compound; space group; method; ΔEf [eV/atom]
Nb1 Ta2 V3; R-3m; OFR2; -0.04
B1 O2 S1 Y1; Cmc21; HSE06; -2.72
Mg1 Pb2 Se3; P-3m1; PBEsol; -0.75
Mg3 Se4 Zn1; Cmmm; r²SCAN; -1.21
Ag1 Al1 Ga1 Ru1; F-43m; OFR2; -0.14
Hf1 La1 N1 O2; I212121; SevenNet-0 (machine-learned potential); -2.89
Mo1 Rh1 V6; Cmmm; r2SCAN+SOC; -0.23
Cu2 Ga1 Sc1 Se4; I-42m; HSE06; -0.90